1. tetragonal silicon disulfide, (110) surface plane, 9.5 Å slab: DFT-PBE (remark: doubtful: it includes the strain energy of another functional's geometry) surface energy γ 0.57 J/m²
2. Ti6BGaSi [P-6]: DFT-r2SCAN cell volume per atom 14.9 A^3/atom
3. cubic lanthanum hexaboride [Pm3̄m], (110) surface plane, 8.8 Å slab: DFT-PBE N(E) within ~0.2 eV of EF 0.310 states/eV per atom
4. chalcopyrite CuInS2 [I-42d], (110) surface, 3.9 Å film: DFT-PBEsol ionization potential (IP) 5.42 eV; vs lab value: CuInS2 (I-42d): ionisation energy = 5.05 eV